junction between ZnTe and CdSe (substrate: GaSb(110)) by HSE06+SOC → electron barrier from the first layer into the second -1.33 eV, hole barrier from the first layer into the second 0.762 eV, calculated first layer's gap 1.95 eV, calculated second layer's gap 1.39 eV [measured: the interface of CdSe with ZnTe (zincblende): valence band offset = 0.64 eV (ZnTe's edge is the higher); the interface of ZnTe with CdSe: conduction band offset = 1.35 eV (ZnTe's edge is the higher, film)]
a-Ba0.7La0.3O1.15/GaN heterojunction by dielectric-dependent PBE0 (remark: a learned potential made the glass) → calculated insulator gap 4.19 eV